* Ta3Nb3As2P4 (#8): r²SCAN (remark: doubtful: it includes the strain energy of another functional's geometry) enthalpy of mixing ΔH_mix from the Cm end members Nb3AsP2 and Ta3AsP2 -2.297 meV atom⁻¹